Computed values

According to harmonic transition-state theory on RPBE//rev-vdW-DF2, the reaction CH3CH2CH3* → CH3CHCH3* + H* on Si-terminated C49-TiSi2(021) (axes a < c < b) (remark: the reactant is unbound in this method, so this means little) has a log10 of the forward rate constant in s⁻¹ (200 °C) of -5.2, a log10 of the forward rate constant in s⁻¹ (300 °C) of -2.1 and a log10 of the forward rate constant in s⁻¹ (400 °C) of 0.0. According to transition-state theory on r²SCAN+rVV10, HfCl4 adsorbed on a full inhibitor layer of pyridine (bound by pyridine + H* → C5H6N*; 1.4 per nm²) on non-crystalline TiO$_2$ with 4.1 surface OH groups per square nanometer (1.46 nm² cell) (remark: not checked against measurements; one patch of a glass that a learned potential made; the reference layer relaxed to a lower form; with estimated vibrations) has a Arrhenius activation energy of molecular desorption (250 °C) of 1.64 eV, a log10 of the prefactor of molecular desorption in s⁻¹ (250 °C) of 17.8, a log10 of the rate constant of molecular desorption in s⁻¹ (150 °C) of -1.7, a log10 of the rate constant of molecular desorption in s⁻¹ (250 °C) of 2.0 and a log10 of the rate constant of molecular desorption in s⁻¹ (350 °C) of 4.6. According to r²SCAN+rVV10, β-Si3N4(0001) with 6.0 F and 6.0 NH per nm², after adsorbing 4.0 HF per nm² (1.50 nm² cell) (remark: a rebuilt layer, which a real surface needn't reach; from a provisional projection) has a mean ICOHP of the intact back bonds to N before the modification (lifted surface Si bonded to 1 F of the added atoms) of -8.49 eV and a mean ICOHP of the intact back bonds to N after the modification (lifted surface Si bonded to 1 F of the added atoms) of -8.74 eV. According to HSE06, C15 HfNi$_2$ (#227) (r2SCAN structure) has a ballistic conductance per area (across the (001) plane) of 0.402 ×10¹⁵ S/m², a ballistic conductance per area (across the (110) plane) of 0.414 ×10¹⁵ S/m² and a ballistic conductance per area (across the (111) plane) of 0.432 ×10¹⁵ S/m². According to PBE0-D3(BJ)//ωB97X-D3(BJ), the gas-phase abstraction Ir(MeCp)(chd) + NH2 → Ir(cyclo[C(CH2)CHCHCHCH])(chd) + NH3 (chd: 1,3-cyclohexadiene) (remark: the same calculation in ωB97M-V missed its lab check on activation energies) has an activation enthalpy at 298 K (from separated reactants, doublet path) of 9.2 kJ/mol. According to RPBE ΔSCF on r²SCAN+rVV10 geometries, a surface Rh atom (bonded to H and 9 Rh, and to C of the adsorbate; level with the adsorbate-free surface's top heavy atom; one of 2 alike) beside reacted SiMe3(NHSiMe3) (split into C4H13NSi2 (on Rh) and 2 × CH3 (on Rh)) on clean Rh(111) (coverage 1.01 per nm²) (remark: its lab check passed, but had no case like this; other products may be lower) has a core-level Rh 3d5/2 binding energy (from the Fermi level, calibrated to one measured line) of 307.10 eV and a core-level Rh 3d5/2 binding-energy shift (relative to the substrate's own line) of -0.12 eV. According to ωB97M-V/SMD//B3LYP-D4, Si–O bond scission by H$_3$PO$_4$(aq) at Si(OH)$_2$-O in the Si(OH)$_2$O(SiH$_2$O) ring model of strained SiO$_2$ (3 further explicit waters, etchant at 1 mol/L, associative path) (remark: this method missed its lab check) has a Gibbs energy barrier at 25 °C (largest rise from the reactants or any minimum reached first) of 25.5 kJ/mol, a log10 of the Eyring rate per bond in s⁻¹ (25 °C, 1 mol/L of etchant) of 8.3 and a log10 of the second-order Eyring rate constant per bond in L mol⁻¹ s⁻¹ (25 °C, dilute limit) of 8.6. At the optB88-vdW//r²SCAN+rVV10 level, an inhibitor layer of butylphosphonic acid (bound by BuPO3H2 + OH* → PC4H10O3* + H2O) on amorphous MoO$_3$ with an OH density of 4.1 nm⁻², as a model of native Mo oxide (1.46 nm² cell) (remark: r2SCAN+rVV10 missed its lab check on layers' densities and losses; one patch of a glass that a learned potential made; sensitive to the site; some protons have moved) shows a reaction energy per added molecule (from 0 to 0.7 per nm²) of -1.01 eV, a reaction energy per added molecule (from 0.7 to 1.4 per nm²) of -0.92 eV, a reaction energy per added molecule (from 1.4 to 2 per nm²) of -1.34 eV, a reaction energy per added molecule (from 2 to 2.7 per nm²) of -0.39 eV and a reaction energy per added molecule (from 2.7 to 3.4 per nm²) of -0.99 eV. At the HSE06 on r²SCAN geometries level, an O atom (bonded to 4 In; 2.58 Å from the defect) at an O vacancy holding one H (charge +1; as H on metal; the missing O was bonded to 2 In and 1 Ga; nearest metals In at 1.8 Å, In at 2.0 Å, Ga at 2.8 Å, In at 3.6 Å and Ga at 3.7 Å) in amorphous In-Ga oxide (In:Ga = 1:1) (remark: such values missed their lab check; a learned potential made the glass; includes a lasting rearrangement of the glass) shows a quadrupole coupling C_Q of ¹⁷O of -2.45 MHz. According to r2SCAN, V_O–H complex near the a-SiO$_2$/a-InGaZnO$_4$ interface, model 2 (5.7 Å into the amorphous SiO2 from interface 1) (remark: one site in one model; the passivant doesn't stay bonded at the defect; its depth differs with its charge; not checked against measurements) has a passivation reaction energy (negative if exothermic) exchanging atoms with H2 molecules (Fermi level at mid-gap of amorphous InGaZnO4) of -1.27 eV. At the ωB97M-V//PBE0-D3(BJ) level, gaseous ReI5 shows an energy of the broken-symmetry singlet relative to the triplet of 30.5 kJ/mol. According to rev-vdW-DF2//r²SCAN+rVV10, the reaction O-H* + HfCpCl3 → O-HfCl3* + CpH (HfCpCl3 = trichloro(cyclopentadienyl)hafnium) on non-crystalline SiO$_2$ with 4.1 surface OH groups per square nanometer (1.45 nm² cell) (remark: not checked against measurements; includes a surface proton's move; one patch of a glass that a learned potential made; the reference surface relaxed to a lower form; the slab has a lower form) has a reaction energy (from the separated reactants to the adsorbed products) of -1.01 eV, a reaction energy (from the separated reactants to the separated products) of -0.40 eV and a desorption energy of the gaseous product of 0.61 eV. At the collision-limit rate theory on CCSD(T)//ωB97X-D3(BJ) level, the metathesis reaction Al(CH$_3$)$_2$Cl + AlH(CH$_3$)$_2$ → AlH(CH$_3$)Cl + Al(CH$_3$)$_3$ in the gas phase (remark: not checked against measurements; no saddle was found, and the real rate may be far lower; the pair may be trapped as a complex) shows a log10 of an upper bound on the rate constant in cm³ molecule⁻¹ s⁻¹ (100 °C, high-pressure limit) of -10.4, a log10 of an upper bound on the rate constant in cm³ molecule⁻¹ s⁻¹ (200 °C, high-pressure limit) of -10.2, a log10 of an upper bound on the rate constant in cm³ molecule⁻¹ s⁻¹ (300 °C, high-pressure limit) of -10.1 and a log10 of an upper bound on the rate constant in cm³ molecule⁻¹ s⁻¹ (400 °C, high-pressure limit) of -10.0. At the ωB97M-V//r²SCAN+rVV10 level, aniline adsorbed on GaN(0001), with OH on three in four of the top Ga atoms and H2O on the rest (coverage 0.95 per nm², reacted: C6H8N (with H from the surface, unbound)) (remark: not checked against measurements; the slab has an unscreened polarization field; the surface is metastable, as it has a lower form; other products may be lower) shows a reactive adsorption energy from the gas (negative if exothermic) of -0.87 eV. At the RPBE//r²SCAN+rVV10 level, an inhibitor layer of 1,3-diisopropylimidazol-2-ylidene (bound by IiPr → C9H15N2* + ½ H2) on bare Mo(110) (1.54 nm² cell) (remark: r2SCAN+rVV10 missed its lab check on layers' densities and losses) shows a reaction energy per added molecule (from 0 to 0.7 per nm²) of -0.87 eV, a reaction energy per added molecule (from 0.7 to 1.3 per nm²) of -0.39 eV and a reaction energy per added molecule (from 1.3 to 2 per nm²) of 1.70 eV. At the optB88-vdW//rev-vdW-DF2 level, the reaction CH3O* → CH3* + O* on W(110) (remark: not checked against measurements) shows a reaction energy (each species adsorbed separately) of -1.54 eV. At the B2GP-PLYP-D3(BJ)//ωB97X-D3(BJ) level, the gas-phase dissociative ionization e⁻ + HfF3(NMe2) → HfF3⁺ + NMe2 + 2 e⁻ (remark: not checked against measurements) shows a thermochemical threshold energy at 0 K of 12.25 eV. At the HSE06 level, vacancy-compensated Zn-doped Pca2₁ HfO$_2$, Zn on 9.38% of cation sites and vacancies on 4.69% of O sites (stress-free, one quasi-random Hf29Zn3O61 cell) (remark: not checked against measurements) shows a lattice constant a of 5.204 Å, a lattice constant b of 5.036 Å and a lattice constant c of 5.069 Å. According to r²SCAN+rVV10, the reaction Si-H + HBr → Si-Br + H2 of one molecule with one Si-H bond in hydrogenated amorphous silicon nitride (a-SiN:H, 20 at.% H, Si$_{44}$N$_{62}$H$_{26}$ supercell) (at one 1.48 Å bond picked for a low product, with the attacked Si bonded to 1 H and 3 N, and the leaving H to 1 Si) (remark: the glass is a bond-switching model) has a computed gap of the cell at Γ (before the molecule comes) of 3.54 eV, a computed gap of the cell at Γ (with the molecule beside it, before it reacts) of 3.52 eV, a computed gap of the cell at Γ (at the transition state) of 2.84 eV and a computed gap of the cell at Γ (in the product) of 3.43 eV. At the r2SCAN level, a freestanding 1.07 nm (0001) film of Ru (ruthenium) (#194) (5 atomic layers, with 7.9 F atoms/nm² adsorbed in an ordered layer on the top face, 300 K, current along [1-100]) (remark: not checked against measurements) shows a ballistic conductance per width of 20.2 G₀/nm, a ballistic conductance per cross-sectional area of 1.47 ×10¹⁵ S/m², a ratio to the bulk's ballistic conductance per area of 1.05, a ratio to the bulk's conductivity (at the same constant relaxation time) of 0.785 and a ratio to the clean film's ballistic conductance (along the same crystal direction) of 0.847. According to RPBE, H$_2$O$_2$ adsorbed on a bare RuAl(110) slab (coverage 1.00 per nm², intact) (remark: at best metastable, as a reacted form is lower in r2SCAN+rVV10) has a shortest bond from adsorbate O to surface Ru of 2.31 Å. At the PBE0-D3(BJ) level, gaseous RuCp(SiH3)(CO)2 shows a dipole moment of 4.20 D, a HOMO energy of -6.84 eV, a computed HOMO-LUMO gap of 5.96 eV, a zero-point energy of 335.8 kJ/mol, a standard entropy at 298 K of 450 J/(mol K) and a harmonic wavenumber of the strongest infrared band of 2073 cm-1. According to PBEsol ΔSCF on HSE06 geometries, an O atom (bonded to 2 Si at 1.60 to 1.64 Å with an angle of 152°; 3.3 Å from the defect's centre; 1.0 Å into the amorphous SiO2 from the Si/SiO2 interface at the channel's upper face) at a Si dangling bond (backed by three Si) (charge 0; spin moment 1 μB; 0.7 Å into the Si from the Si/SiO2 interface at the channel's upper face) in a stack of Al-doped HfO2/SiO2 on Si(001) (remark: atoms' shifts narrowly missed their lab check; one small model of the interface) has an initial-state part of the O 1s shift (relative to the same atom without the defect) of -0.03 eV and a final-state (screening) part of the O 1s shift (relative to the same atom without the defect) of -0.02 eV. According to r²SCAN ΔSCF on r²SCAN+rVV10 geometries, a surface Hf atom (bonded to 6 O, and to O of the adsorbate; 1.9 Å below the adsorbate-free surface's top heavy atom; one of 2 alike) beside intact adsorbed MeSO3H on hydroxylated ($\bar{1}$11) face of monoclinic-phase HfO$_2$ bearing 2.3 terminal and 2.3 bridging OH groups per square nanometer (coverage 0.76 per nm²) (remark: its lab check passed, but had no case like this; at best metastable, as a reacted form is lower; less sure for a transition metal in a compound) has a core-level Hf 4f7/2 binding-energy shift (relative to the substrate's own line) of 0.23 eV, an initial-state part of the Hf 4f7/2 shift (relative to the substrate's own line) of 0.16 eV and a final-state (screening) part of the Hf 4f7/2 shift (relative to the substrate's own line) of 0.07 eV.